Calculated properties

With r2SCAN+rVV10 with HSE06 band edges, we obtain for Pnna GeAsSe(001) on Fm-3m TmN(100) (remark: 4f levels left out) a barrier height for holes going from GeAsSe to TmN of -1.43 eV and a barrier height for electrons going from TmN to GeAsSe of -0.0905 eV. With r2SCAN+rVV10 with HSE06 band edges, we obtain for Immm Rb2PtS2(011) on P63/mmc MoTe2(0001) a barrier height for holes going from Rb$_2$PtS$_2$ to MoTe$_2$ of 0.411 eV and a barrier height for electrons going from MoTe$_2$ to Rb$_2$PtS$_2$ of 1.61 eV. Calculations on SnO (001) (P4/nmm)/InGaSb$_2$ (100) (P$\bar{4}$m2) [zincblende (110)] with r2SCAN+rVV10 with HSE06 band edges yield a barrier height for holes going from SnO to InGaSb$_2$ of 0.0528 eV and a barrier height for electrons going from InGaSb$_2$ to SnO of 0.182 eV. With r2SCAN+rVV10 with HSE06 band edges, we obtain for YN (100) (Fm$\bar{3}$m)/Si (100) (Fd$\bar{3}$m) a barrier height for holes going from YN to Si of -0.831 eV and a barrier height for electrons going from Si to YN of -0.882 eV. With r2SCAN+rVV10 with HSE06 band edges, we obtain for GaN (110) (F$\bar{4}$3m)/BaO$_2$ (001) (I4/mmm) a barrier height for holes going from GaN to BaO$_2$ of 0.801 eV and a barrier height for electrons going from BaO$_2$ to GaN of -0.0525 eV. Calculations on AlInN$_2$ (110) (Pmc2$_1$) [wurtzite (10-10)]/KAgO (110) (I4/mmm) with r2SCAN+rVV10 with HSE06 band edges yield a barrier height for holes going from AlInN$_2$ to KAgO of 1.71 eV and a barrier height for electrons going from KAgO to AlInN$_2$ of 1.27 eV. With r2SCAN+rVV10 with HSE06 band edges, we obtain for CaF$_2$ (110) (Fm$\bar{3}$m)/CuInS$_2$ (110) (I$\bar{4}$2d) a barrier height for holes going from CaF$_2$ to CuInS$_2$ of -4.94 eV and a barrier height for electrons going from CuInS$_2$ to CaF$_2$ of 3.37 eV. With r2SCAN+rVV10 with HSE06 band edges, we obtain for Fm-3m MgO(100) on P63/mmc MgMoN2(0001), fit 3 a barrier height for holes going from MgO to MgMoN$_2$ of -4.67 eV and a barrier height for electrons going from MgMoN$_2$ to MgO of 0.742 eV. With r2SCAN+rVV10 with HSE06 band edges, we obtain for Si (100) (Fd$\bar{3}$m)/CuPN$_2$ (101) (I$\bar{4}$2d) a barrier height for holes going from Si to CuPN$_2$ of 0.556 eV and a barrier height for electrons going from CuPN$_2$ to Si of -1.62 eV. With r2SCAN+rVV10 with HSE06 band edges, we obtain for ZrO$_2$ (001) (P4$_2$/nmc)/In$_2$O$_3$ (100) (Ia$\bar{3}$), fit 2 a barrier height for holes going from ZrO$_2$ to In$_2$O$_3$ of -0.972 eV and a barrier height for electrons going from In$_2$O$_3$ to ZrO$_2$ of 2.12 eV. Calculations on K$_2$S (111) (Fm$\bar{3}$m)/CdTe (110) (F$\bar{4}$3m) with r2SCAN+rVV10 with HSE06 band edges yield a barrier height for holes going from K$_2$S to CdTe of 0.725 eV and a barrier height for electrons going from CdTe to K$_2$S of 2.79 eV. With r2SCAN+rVV10 with HSE06 band edges, we obtain for Cmce Ba2PdF6(100) on Fd-3m Ge(100) a barrier height for holes going from Ba$_2$PdF$_6$ to Ge of -3.37 eV and a barrier height for electrons going from Ge to Ba$_2$PdF$_6$ of -0.0156 eV. Calculations on AlSb (110) (F$\bar{4}$3m)/CaO (100) (Fm$\bar{3}$m), fit 2 with r2SCAN+rVV10 with HSE06 band edges yield a barrier height for holes going from AlSb to CaO of 1.76 eV and a barrier height for electrons going from CaO to AlSb of -2.00 eV. With r2SCAN+rVV10 with HSE06 band edges, we obtain for R-3c Al2O3(01-12) on I-42d CuInS2(101) a barrier height for holes going from Al$_2$O$_3$ to CuInS$_2$ of -3.21 eV and a barrier height for electrons going from CuInS$_2$ to Al$_2$O$_3$ of 3.80 eV. Calculations on I-42m Zr3GeO8(101) on Pbcn CaNb2O6(100) with r2SCAN+rVV10 with HSE06 band edges yield a barrier height for holes going from Zr$_3$GeO$_8$ to CaNb$_2$O$_6$ of 0.280 eV and a barrier height for electrons going from CaNb$_2$O$_6$ to Zr$_3$GeO$_8$ of 0.710 eV. With r2SCAN+rVV10 with HSE06 band edges, we obtain for C2/c Y2SiO5(20-1) on P-3m1 ZrS2(0001) a barrier height for holes going from Y$_2$SiO$_5$ to ZrS$_2$ of -1.79 eV and a barrier height for electrons going from ZrS$_2$ to Y$_2$SiO$_5$ of 3.10 eV. Calculations on F-43m BeSe(110) on P42/mnm TiO2(110) with r2SCAN+rVV10 with HSE06 band edges yield a barrier height for holes going from BeSe to TiO$_2$ of 1.20 eV and a barrier height for electrons going from TiO$_2$ to BeSe of 1.16 eV. With r2SCAN+rVV10 with HSE06 band edges, we obtain for Pnma LaYO3(100) on P63/mmc SrAgP(10-12) a barrier height for holes going from LaYO$_3$ to SrAgP of -3.63 eV and a barrier height for electrons going from SrAgP to LaYO$_3$ of 1.78 eV. Calculations on Si$_2$CN$_4$ (100) (Aea2)/MnF$_2$ (110) (P4$_2$/mnm) with r2SCAN+rVV10 with HSE06 band edges yield a barrier height for holes going from Si$_2$CN$_4$ to MnF$_2$ of -1.04 eV and a barrier height for electrons going from MnF$_2$ to Si$_2$CN$_4$ of -0.0842 eV. With r2SCAN+rVV10 with HSE06 band edges, we obtain for SrMnO$_3$ (100) (Pm$\bar{3}$m)/Gd$_3$NbO$_7$ (010) (Cmcm) (remark: 4f levels left out) a barrier height for holes going from SrMnO$_3$ to Gd$_3$NbO$_7$ of -0.462 eV and a barrier height for electrons going from Gd$_3$NbO$_7$ to SrMnO$_3$ of -2.77 eV. With r2SCAN+rVV10 with HSE06 band edges, we obtain for SrBi$_2$O$_4$ (100) (C2/m)/BeO (11$\bar{2}$0) (P6$_3$mc) a barrier height for holes going from SrBi$_2$O$_4$ to BeO of 1.95 eV and a barrier height for electrons going from BeO to SrBi$_2$O$_4$ of -4.11 eV. With r2SCAN+rVV10 with HSE06 band edges, we obtain for LaAlO$_3$ (110) (Pm$\bar{3}$m)/Bi$_2$Te$_3$ (0001) (R$\bar{3}$m) a barrier height for holes going from LaAlO$_3$ to Bi$_2$Te$_3$ of -1.87 eV and a barrier height for electrons going from Bi$_2$Te$_3$ to LaAlO$_3$ of 2.73 eV. With r2SCAN+rVV10 with HSE06 band edges, we obtain for CdTe (110) (F$\bar{4}$3m)/YVO$_4$ (100) (I4$_1$/amd) a barrier height for holes going from CdTe to YVO$_4$ of 3.23 eV and a barrier height for electrons going from YVO$_4$ to CdTe of 0.0721 eV. With r2SCAN+rVV10 with HSE06 band edges, we obtain for Nb$_2$O$_5$ (100) (C2/c)/InGaN$_2$ (010) (Pmc2$_1$) [wurtzite (10-10)] a barrier height for holes going from Nb$_2$O$_5$ to InGaN$_2$ of -1.80 eV and a barrier height for electrons going from InGaN$_2$ to Nb$_2$O$_5$ of 0.717 eV.